First-principles data

| Compound | Symmetry | Case | Functional | Remark | Workfunction [eV] |
|---|---|---|---|---|---|
| (110)-oriented Cs2TcBr6 surface | No. 225 | film thickness 7.4 Å | optB88-vdW | - | 5.5 |
| (100)-oriented LaRuNAs surface | No. 129 | film thickness 8.1 Å | r²SCAN | - | 3.2 |
| TiNi5 | - | (010) film, about 10 Å thick | optB86b-vdW | - | 4.8 |
| (001)-oriented Ta2WGe3Si3 surface | No. 5 | film thickness 19.8 Å | LDA | - | 4.5 |
| (100)-oriented Y2RhSn surface | No. 11 | film thickness 11.6 Å | LDA | - | 4.0 |
| (110)-oriented Ge2SbTe4 surface | No. 12 | film thickness 7.8 Å | LDA | - | 4.8 |
| (001)-oriented YbNi4As2 surface | No. 136 | film thickness 3.7 Å | HSE06 | - | 4.3 |
| (10-10)-oriented Y3IrAg2 surface | No. 164 | film thickness 8.6 Å | vdW-DF-C09 | - | 2.9 |
| (10-10)-oriented Sc3Pd2Cu surface | No. 164 | film thickness 4.0 Å | HSE06 | - | 3.1 |
| (11-20)-oriented Ti3CrN4 surface | No. 166 | film thickness 5.9 Å | GGA-PBEsol | doubtful | 3.6 |
| (010)-oriented Ru4Ni surface | No. 71 | film thickness 7.4 Å | HSE06 | - | 5.1 |
| (110)-oriented EuHg surface | No. 221 | film thickness 13.4 Å | r²SCAN | - | 2.9 |